Calculated properties

single Pb atom on freestanding monolayer 1H-MoS2 with one Mo and three adjacent S atoms removed from the upper face (transition state for permeation through the layer) was studied in r²SCAN+rVV10, where its z (mid-plane of the sheet = 0) equals -0.79 Å, its Bader partial charge of lead equals 0.57 e, its Hirshfeld-partitioned spin magnetization on Pb equals 0.00 μB, its spin moment of the whole cell (N↑ − N↓) equals 0 μB, its nearest-neighbour Pb–S distance equals 2.52 Å and its nearest-neighbour Pb–Mo distance equals 2.79 Å.

Within r²SCAN+rVV10, 1T-HfSe2 monolayer, free-standing, with one top-side Se point vacancy and one Ir atom (as adsorbed, bottom-side approach) (remark: this method missed its lab check) is found to have a z (mid-plane of the sheet = 0) of -1.16 Å.

Within r²SCAN+rVV10, one Ga atom on free-standing monolayer GaS with one S vacancy in the upper face (where it lands from below) (remark: this method missed its lab check) is found to have a z (mid-plane of the sheet = 0) of -4.20 Å.

Within r²SCAN+rVV10, a single Al atom on free-standing 1L 1H-MoS2 with one S vacancy in the upper face at ε = +4% (biaxial tension) (adsorption from the upper side, relaxed) (remark: this method missed its lab check) is found to have a z (mid-plane of the sheet = 0) of 1.35 Å.

one Sb atom on substrate-free monolayer 1H-MoTe2 with an isolated O_Te point defect in the top Te sublayer (transition state for permeation through the layer) was studied in r²SCAN+rVV10, where its z (mid-plane of the sheet = 0) equals -1.70 Å, its Bader partial charge of antimony equals 0.24 e, its Hirshfeld-partitioned spin magnetization on Sb equals 0.00 μB, its spin moment of the whole cell (N↑ − N↓) equals 1 μB, its nearest-neighbour Sb–Mo distance equals 2.62 Å and its nearest-neighbour Sb–Te distance equals 2.67 Å.

one Au atom on free-standing monolayer h-BN with a 21.8° tilt boundary of pentagons and heptagons, with B-B bonds (where it lands from above) was studied in r²SCAN+rVV10 (remark: this method missed its lab check), where its z (mid-plane of the sheet = 0) equals 2.28 Å.

Within r²SCAN+rVV10, 1T-HfSe2 monolayer, free-standing, with one top-side Se point vacancy and one Cr atom (adsorption from the upper side, relaxed) (remark: this method missed its lab check) is found to have a z (mid-plane of the sheet = 0) of 1.95 Å.

Within rev-vdW-DF2, one W atom on free-standing monolayer 1H-TaS2 with one S vacancy in the upper face (where it lands from above) (remark: the same calculation in r2SCAN+rVV10 missed its lab check) is found to have a z (mid-plane of the sheet = 0) of 1.85 Å.

Within r²SCAN+rVV10, one Ir atom on substrate-free monolayer 1H-WS2 with an isolated O_S point defect in the top S sublayer (transition state for permeation through the layer) is found to have a z (mid-plane of the sheet = 0) of -0.12 Å, a Bader partial charge of iridium of 0.00 e, a Hirshfeld-partitioned spin magnetization on Ir of 0.10 μB, a spin moment of the whole cell (N↑ − N↓) of 1 μB, a nearest-neighbour Ir–S distance of 2.25 Å and a nearest-neighbour Ir–W distance of 2.38 Å.

a single phosphorus atom on an unsupported h-BN monolayer missing one nitrogen atom (through-sheet diffusion saddle point, relaxed defect differs above and below, one side chosen as upper) was studied in r²SCAN+rVV10, where its height above the sheet's mid-plane equals -0.03 Å, its AIM atomic charge q(P) equals -1.70 e, its magnetic moment in the PAW sphere of P equals 0.00 μB, its nearest-neighbour P(guest)–B(sheet) separation equals 1.73 Å, its max. atomic displacement (sheet) equals 1.00 Å and its host-sheet strain energy E_strain equals 3.35 eV.

Na/1H-MoSe2 monolayer with one upper-face Se monovacancy (one Na atom, no substrate) (as adsorbed, bottom-side approach) was studied in r²SCAN+rVV10 (remark: this method missed its lab check), where its z (mid-plane of the sheet = 0) equals -3.73 Å.

single Sn atom on freestanding GaS monolayer with one S vacancy in the top S layer (adsorption from the upper side, relaxed) was studied in r²SCAN+rVV10 (remark: this method missed its lab check), where its z (mid-plane of the sheet = 0) equals 3.28 Å.